Ga4PSb3 in No. 8
functional: PBEsol
lowest zone-center optical phonon frequency (negative if imaginary): 36.78 cm^-1

MgSnPAs in Cc
functional: HSE06
mean Mg–neighbor distance (4 nearest neighbors): 2.586 angstrom

TaHfC2 in No. 160
functional: r2SCAN
ΔE_f: -0.68 eV/atom

ScGeNO2 in No. 74
functional: TASK
hole effective mass m_h* harmonically averaged over directions: 0.767 mₑ